We ran RPBE//rev-vdW-DF2 on Cl abstraction from Cp2ScCl* by AlCl3* yielding Cp2Sc* and AlCl4* on the Al/Sc termination of Al3Sc(111) (remark: this method puts whole depositions too far uphill) and found that its reaction energy (each species adsorbed separately) is 0.89 eV.
We ran scalar-relativistic LDA on a pair of neutral Ne and Hg atoms in vacuum (lowest electronic state found, relative to the separate atoms) (remark: not checked against measurements) and found that its interaction energy (0.6 Å apart) is 678.0 eV, its interaction energy (0.7 Å apart) is 398.1 eV, its interaction energy (0.8 Å apart) is 243.9 eV, its interaction energy (0.9 Å apart) is 154.0 eV, its interaction energy (1 Å apart) is 99.66 eV and its interaction energy (1.1 Å apart) is 65.05 eV.
We ran PBE0-D3(BJ) on r2SCAN+rVV10 geometries on the reaction Zn-O + H2O → Zn-OH + H-O of one molecule with one Zn-O bond in Zn2SiO4 with an amorphous structure (at one 1.88 Å bond picked for a low transition state, with the attacked Zn bonded to 5 O, and the leaving O to 1 Si and 1 Zn at an angle of 145° to the bond) (remark: a learned potential made the glass; the molecule falls apart with no barrier) and found that its calculated gap of the cell at Γ (in the product) is 4.76 eV.
When the reaction Rh(CH3C(O)CHC(CH2)O)(C2H4)2* → Rh(C2H4)2* + CH3C(O)CHC(CH2)O* on Rh(111) is calculated with harmonic transition-state theory on rev-vdW-DF2 (remark: this method missed its lab check on barriers), the log10 of the forward rate constant in s⁻¹ (200 °C) is 9.0, the log10 of the forward rate constant in s⁻¹ (300 °C) is 9.8, the log10 of the forward rate constant in s⁻¹ (400 °C) is 10.4 and the log10 of the backward rate constant in s⁻¹ (300 °C, per site at unit coverages) is 8.9.
When gaseous HfH2Cl2 (name: dichlorodihydridohafnium) is calculated with ωB97M-V//ωB97X-D3(BJ), the change in the cation's energy on relaxing from the neutral's geometry (the cation is rearranged) is -2.14 eV and the change in the anion's energy on relaxing from the neutral's geometry is -0.18 eV.
We ran ωB97M-V//r2SCAN+rVV10 on the reaction Al* + F* + HNMe2(g) → Al(NMe2)* + HF(g) at a top Al atom (originally bonded to 3 F and 3 O) on fluorinated alpha-Al2O3(0001), 10.2 F/nm² (in a rebuilt form of the surface, 1.37 nm² cell) (remark: not checked against measurements; the starting site has a lower form; the surface has many rebuilt forms, and lower ones may exist) and found that its reaction energy of the ligand's uptake is -0.04 eV.
We ran r2SCAN-D4//ωB97X-D3(BJ) on the gas-phase ion-pair formation e⁻ + RhMeF → RhMe⁺ + F⁻ + e⁻ (remark: not checked against measurements) and found that its thermochemical threshold energy at 0 K is 8.69 eV.
We ran transition-state theory on rev-vdW-DF2//r2SCAN+rVV10 on the reaction SiH2Cl2(g) → SiHCl2* + H* (dissociative adsorption; SiHCl2 goes to the Si adatom and H to the Si rest atom) at an adatom and the nearest rest atom (bare Si and bare Si) on clean adatom-covered Si(111)-(2×2) surface (1.54 nm² cell) (remark: r2SCAN+rVV10 missed its lab check on barriers) and found that its log10 of the rate constant of crossing the barrier in s⁻¹ (from the adsorbed state, 800 °C) is 9.7 and its log10 of the rate constant of crossing the barrier in s⁻¹ (from the adsorbed state, 1000 °C) is 10.1.
When Cu at the Hf position in HfZrO4 (Pc) (polar orthorhombic phase, Hf and Zr in alternate (001) planes, charge 0, spin 3/2, about C1 symmetry, nucleus: Cu with 6 O at 1.96 to 2.17 Å, part of the defect and with the most spin) is calculated with DD-PBE0 on HSE06 geometries (remark: transition-metal guests' couplings missed their lab check; a lower, rearranged state exists; the orbital term is left out, and may be large), the axial ⁶³Cu hyperfine coupling b (A∥ = a + 2b) is 14.7 MHz.
We ran HSE06 on B at an interstitial site in wurtzite InN (P6_3mc) (with the pure elements as reservoirs) (remark: an unsure finite-size correction; a lower state may be missing; not checked against measurements) and found that its formation energy with Fermi level in mid gap is -1.59 eV, its most stable charge with Fermi level in mid gap is 3 e and its formation energy with Fermi level at valence band top (charge +3) is -2.60 eV.
When O at an interstitial site in Cu3Al (Pmmn) (with the a axis shorter than b) is calculated with r2SCAN + defect scattering theory (remark: not checked against measurements), the residual resistivity in the dilute limit (averaged over directions) is 11.3 μΩ cm per at.%, the residual resistivity in the dilute limit (along a) is 8.91 μΩ cm per at.%, the residual resistivity in the dilute limit (along b) is 12.8 μΩ cm per at.% and the residual resistivity in the dilute limit (along c) is 12.2 μΩ cm per at.%.
We ran r2SCAN on Mo on Si's site in a stack of amorphous SiO2 between Mo(110) electrodes with 1.8 more O per nm² (2.4 Å from the electrode's outer plane at interface 1, at a site bonded to 4 O, 8.9×10¹³ per cm²) (remark: one site in one model; includes another atom's leaving its site) and found that its number of Bader electrons that the electrode gains from the defect is -0.78, its length of the Mo atom's shortest bond, to O is 1.92 Å and its Bader charge of the Mo atom is 1.28 e.
When the reaction SiCl2(g) → SiCl2* (addition to dangling bonds; the Si atom bridges the two sites) at an atom of a step's edge and the lower terrace's nearest (bare Si and bare C) on 4H-SiC(000-1) with bilayer-height steps and H termination away from the reaction site (2.62 nm² cell) is calculated with r2SCAN+rVV10, the zero-point correction to the activation barrier (from the adsorbed state) is -0.01 eV, the zero-point correction to the transition-state energy (relative to the separated reactants) is 0.04 eV and the zero-point correction to the reaction energy (from the separated reactants to the product) is 0.07 eV.
We ran harmonic transition-state theory on optB88-vdW//rev-vdW-DF2 on the bond-breaking step that turns adsorbed TiNCl2 into adsorbed TiNCl plus chlorine adatom on N/Ti-terminated TiN(100) (remark: the same calculation in rev-vdW-DF2 missed its lab check on barriers) and found that its log10 of the forward rate constant in s⁻¹ (200 °C) is -2.6, its log10 of the forward rate constant in s⁻¹ (300 °C) is 0.1, its log10 of the forward rate constant in s⁻¹ (400 °C) is 2.0 and its log10 of the backward rate constant in s⁻¹ (300 °C, per site at unit coverages) is 9.3.
When the reaction NiCp(NO)* → Ni(NO)* + (Cp)* on Al/Ni-terminated NiAl(110) is calculated with RPBE//rev-vdW-DF2, the activation barrier from the adsorbed reactant is 1.98 eV and the energy of the transition state relative to the gas-phase reactant is 1.40 eV.
When a free-standing (210) film of 7 cation layers cut from antipolar orthorhombic (Pbca) HfO2 (indexed on a 10.0 × 5.2 × 5.0 Å cell, bare) is calculated with r2SCAN+rVV10 (remark: not checked against measurements; the k-mesh can miss a band edge), the ionisation energy (face with the higher vacuum level) is 5.55 eV, the ionisation energy (face with the lower vacuum level) is 5.44 eV, the electron affinity (face with the higher vacuum level) is 1.75 eV, the electron affinity (face with the lower vacuum level) is 1.64 eV and the calculated band gap (counting any surface states) is 3.80 eV.